Computed values

r2SCAN+U predicts that BaMnB2O5 (space group P21/c) has an energy of formation of -2.78 eV/atom.
r2SCAN with HSE06 band edges gives N_{O} in argutite (GeO2) a transition level above valence band (0/-1) of 2.38 eV and a transition level below conduction band (0/-1) of 1.35 eV.
HSE06 gives O_{F} in K5Y2Si4O13F (space group P21/m) (remark: further charges may be stable) a transition level above valence band (0/-1) of 1.72 eV and a transition level below conduction band (0/-1) of 4.45 eV.
r2SCAN gives the (001) surface of PtTi4S8 (space group C2/m) (terminated by 2 S over 2 Ti) a work function of 5.71 eV.
r2SCAN predicts that the (001) surface of La3ONSe2 (space group C2/m) (terminated by Se over La) has a filled surface states above valence top of 0.11 eV and a tensile surface stress averaged over directions of -0.5 N/m.
r2SCAN with HSE06 band edges predicts that LuY3O6 (space group C2) (remark: only lower bounds) has a p type limit above valence band of 0.63 eV and a n type limit below conduction band of -0.03 eV.
r2SCAN+rVV10 predicts that a disordered solid solution of Zr(S1−xOx)2 (x = 0.372) (space group P-3m1) (remark: The cell didn't keep the structure that is given, since its atoms lie 0.35 Å (rms) from their sites, so its values are those of a distorted form) has an energy of formation of -2.40 eV/atom.
r2SCAN gives the (100) surface of Ca4Ti3O10 (space group Pbca) (ending in 3 O over 2 O, from the bulk band edges) an electron affinity of 3.56 eV.
HSE06 gives Sn_{Ge}–Va_{Ge} in zincblende Si0.5Ge0.5 (space group F-43m) (alloy in an ordered configuration) (remark: Sn_Ge–v_Ge(0) can rearrange into a lower defect) a net spin moment (charge 0) of 0 μB.
HSE06 gives N hopping between interstitial positions in InP (space group F-43m) (zinc-blende, charge state +1, unpaired electrons: 2) (remark: If the spin changes on the way, to 0 unpaired electrons, the barrier in r2SCAN could be as low as 1.08 eV; If the spin changes on the way, to 0 unpaired electrons, the barrier in HSE06 could be as low as 1.18 eV) a migration barrier (in all three dimensions) of 1.66 eV.
r2SCAN+rVV10 with HSE06 band edges predicts that N_{S} in DyPSe3S (space group P-1) has a unpaired electrons (charge +1) of 0.00, a unpaired electrons (charge 0) of 1 and a unpaired electrons (charge -1) of 0.00.
HSE06 predicts that H_{i} in TlHCO2 (space group Pnna) has a transition level above valence band (+1/-1) of 2.71 eV and a transition level below conduction band (+1/-1) of 1.70 eV.
r2SCAN gives the (111) surface of Heusler Co2MnSb (space group Fm-3m) (terminated by a half-occupied layer of Mn over Co) a moment within spheres of topmost atoms (Mn) of 3.85 μB and a moment within spheres of topmost atoms (Co) of 1.38 μB.
r2SCAN with HSE06 band edges gives interstitial H in Th2O(PO4)2 (space group Cmce) (in the growth that favours it most) a formation energy with Fermi level at valence band top (charge +1) of -2.73 eV and a formation energy with Fermi level at valence band top (charge -1) of 6.21 eV.
r2SCAN predicts that Mn3O5 (space group P-1) has a net moment of 0.00 μB/atom.
r2SCAN+rVV10 gives the (001) surface of Ba2PdS3 (space group Immm) (terminated by S over Ba) a tensile surface stress averaged over directions of 0.9 N/m.
DD-RSH-CAM predicts that N_{Te} in Te (space group R-3) has a transition level above valence band (0/-1) of 0.00 eV and a transition level below conduction band (0/-1) of 0.70 eV.
r2SCAN gives the (011) surface of Na2Pd3O4 (space group Immm) (ending in half a plane of Pd over O, from the bulk band edges) an electron affinity of 3.47 eV.
r2SCAN with HSE06 band edges gives Ir_{Si} in c-Si an emission width at 300 K (electron capture at charge +1) of 0.23 eV.
r2SCAN with HSE06 band edges predicts that Eu_{Ga} in ordered GaAs0.25P0.75 (space group P-43m) has a transition level above valence band (0/-1) of 0.93 eV and a transition level below conduction band (0/-1) of 1.01 eV.
r2SCAN with HSE06 band edges predicts that Pb_{i} in PbZrO3 (space group Pbam) (growth conditions most conducive to defect formation) has a formation energy with Fermi level in mid gap of 4.05 eV.
r2SCAN+rVV10 with HSE06 band edges gives Va_{Ac} in Ac3Si2S8I (space group C2/c) (8f position, fractional coordinates 0.2, 0.38, 0.68, synthesis conditions most favouring the defect) (remark: further charges may be stable) a formation energy with Fermi level at valence band top (charge +1) of 2.23 eV, a formation energy with Fermi level at valence band top (charge -1) of 4.21 eV, a formation energy with Fermi level at valence band top (charge -2) of 5.49 eV and a formation energy with Fermi level at valence band top (charge -3) of 7.15 eV.
r2SCAN with HSE06 band edges gives O_{i} in MgTi2O2(PO4)2 (space group P21/c) (growth conditions most conducive to defect formation) a formation energy with Fermi level in mid gap of 2.64 eV.
r2SCAN with HSE06 band edges predicts that Al_{Si} in BaGa2Si2O8 (space group C2/c) (8f position, fractional coordinates 0.14, 0.07, 0.9, synthesis conditions most favouring the defect) (remark: further charges may be stable) has a formation energy with Fermi level at valence band top (charge +2) of 1.11 eV, a formation energy with Fermi level at valence band top (charge +1) of 1.93 eV, a formation energy with Fermi level at valence band top (charge 0) of 2.67 eV and a formation energy with Fermi level at valence band top (charge -1) of 3.98 eV.
r2SCAN with HSE06 band edges gives Al_{Zr} in ZrF4 (space group P21/c) (remark: further charges may be stable) an emission width at 300 K (electron capture at charge 0) of 1.05 eV.
r2SCAN predicts that the (100) surface of tetragonal Mo5Si3 (space group I4/mcm) (terminated by Mo over Si) has a work function of 4.08 eV.
HSE06 predicts that the (101) surface of mullite-type Al8O5(BO4)(BO3)3 (terminated by 2 O over O, a half-occupied layer of Al2O2B4, Al and 2 O, from the bulk band edges) has an ionization energy of 8.93 eV.
r2SCAN predicts that the (110) surface of Zn3(BO3)2 (space group P-1) (terminated by ZnO over Zn2O3) has an outer atoms move out from slab middle (Zn) of -0.42 Å and an outer atoms move out from slab middle (O) of -0.05 Å.
HSE06 predicts that the (110) surface of Ba8ZrTi7O24 (space group I4mm) (ending in half a plane of O over Ba4Ti4O4, from the bulk band edges) has an ionization energy of 5.95 eV.
r2SCAN predicts that the (100) surface of Zr2Ir6B (space group Fm-3m) (terminated by Ir4B over Zr2Ir2 and, on the other side, terminated by Zr2Ir2 over Ir4B) has a mean surface energy of 2.98 J/m² and a mean tensile surface stress averaged over directions of 3.7 N/m.
r2SCAN gives the (110) surface of L12 YIn3 (terminated by YIn over 2 In) a work function of 3.48 eV.
r2SCAN+rVV10 with HSE06 band edges predicts that Te vacancy in rock-salt BaTe (space group Fm-3m) (remark: further charges may be stable) has an emission width at 300 K (electron capture at charge +2) of 0.32 eV.